Al3Ag (111) (Pm-3m), 7.0-Å-thick slab / DFT (PBEsol) / surface energy 0.75 J/m2
Ni (Fm-3m), (001) surface, 6.9 Å film / DFT-LDA (remark: doubtful: it includes the strain energy of another functional's geometry) / surface energy 2.93 J/m2; vs experimental value: Ni (Fm-3m): mean surface energy = 1.86 J/m² (in ultra high vacuum or helium)
WCr2Si6 (001) (C222), 6.4-Å-thick slab / DFT-LDA (remark: doubtful: it includes the strain energy of another functional's geometry) / surface energy 2.26 J/m2
CoNiCdGe (110) (P4mm), 6.0-Å-thick slab / MACE-MPA-0 (machine-learned potential) / surface energy 0.97 J/m2
ordered In0.5Al0.5N (11-20) (P3m1), 5.0-Å-thick slab / SevenNet-l3i5 (machine-learned potential) / surface energy 1.36 J/m2
Sr2MgB2S6 (C2/m), (100) surface, 9.7 Å film / DFT (PBEsol) / surface energy 0.49 J/m2
L11 PtCo (11-20), 8.1-Å-thick slab / DFT (PBEsol) (remark: doubtful: it includes the strain energy of another functional's geometry) / surface energy 2.39 J/m2
WIrO4 (Cmmm), (100) surface, 6.6 Å film / DFT (PBE) / surface energy 1.39 J/m2
wurtzite CdS (P63mc), (10-10) surface, 10.7 Å film / PBE+D3(BJ) / surface energy 0.51 J/m2
alpha-elemental bismuth (11-20), 11.4-Å-thick slab / MACE-MPA-0 (machine-learned potential) / surface energy 0.32 J/m2; vs experimental value: Bi (phase not stated): mean surface energy = 0.55 J/m² (523 K, approximate value)
TiSiC2 (11-20) (P3m1), 8.0-Å-thick slab / PW91 (remark: doubtful: it includes the strain energy of another functional's geometry) / surface energy 1.93 J/m2
ordered Hf0.5Ti0.5O2 (100) (I-4m2), 7.7-Å-thick slab / DFT-LDA / surface energy 0.94 J/m2
WMo2 (11-20) (P-3m1), 11.2-Å-thick slab / DFT (PBE) / surface energy 2.95 J/m2
ordered Ga0.5In0.5Sb (11-20) (P3m1), 8.8-Å-thick slab / SevenNet-0 (machine-learned potential) / surface energy 0.29 J/m2
zinc-blende GaP (F-43m), (110) surface, 3.8 Å film / r2SCAN meta-GGA (remark: doubtful: it includes the strain energy of another functional's geometry) / surface energy 0.72 J/m2; vs experimental value: surface energy = 1.9 J/m² (zinc-blende, (110) face)
ordered Mg0.5Cd0.5Se (11-20) (R3m), 6.5-Å-thick slab / DFT (PBEsol) (remark: doubtful: it includes the strain energy of another functional's geometry) / surface energy 0.45 J/m2
MgZnTe2 (Pmn21), (100) surface, 8.9 Å film / MACE-MPA-0 (machine-learned potential) / surface energy 0.20 J/m2
ordered Cd0.8Hg0.2S (11-20) (R3m), 8.3-Å-thick slab / MACE-MPA-0 (machine-learned potential) / surface energy 0.28 J/m2
t-hafnium(IV) oxide (100), 3.6-Å-thick slab / DFT (PBEsol) / surface energy 1.01 J/m2
S phase (MgCuAl2), (010) slab, 13.8-Å-thick slab / PET-OMat-S (machine-learned potential) / surface energy 0.94 J/m2
LaLuO3 (Pnma), (001) surface, 11.6 Å film / PET-OMat-S (machine-learned potential) / surface energy 1.11 J/m2
PdSe2 (Pa-3), (001) surface, 9.4 Å film / optB86b-vdW (remark: doubtful: it includes the strain energy of another functional's geometry) / surface energy 0.53 J/m2
AgInSn (P3m1), (11-20) surface, 5.2 Å film / DFT-LDA (remark: doubtful: it includes the strain energy of another functional's geometry) / surface energy 0.64 J/m2
NiW (110) (P4/mmm), 5.6-Å-thick slab / DFT (PBE) (remark: doubtful: it includes the strain energy of another functional's geometry) / surface energy 2.94 J/m2
Al3PAs2 (11-20) (P3m1), 4.0-Å-thick slab / PET-OMat-S (machine-learned potential) / surface energy 0.60 J/m2
Co2Cu (001) (P2/m), 12.1-Å-thick slab / MACE-MPA-0 (machine-learned potential) / surface energy 1.55 J/m2
CoAgAl2 (110) (P4/mmm), 6.0-Å-thick slab / DFT (PBEsol) / surface energy 1.67 J/m2
ordered Zr0.5Ti0.5O2 (010) (P21212), 12.8-Å-thick slab / rigid-ion Morse (force field) / surface energy 1.93 J/m2
Fe4Ni3 (C2/m), (110) surface, 7.9 Å film / EAM (force field) / surface energy 1.81 J/m2
Ag2InSn (P21/m), (010) surface, 7.4 Å film / DFT (PBEsol) / surface energy 0.60 J/m2
rutile tin(IV) oxide (100) (P42/mnm), 7.2-Å-thick slab / PET-OMat-S (machine-learned potential) / surface energy 1.10 J/m2
ordered Ga0.5Al0.5P (11-20) (P3m1), 3.9-Å-thick slab / LAK (remark: doubtful: it includes the strain energy of another functional's geometry) / surface energy 0.73 J/m2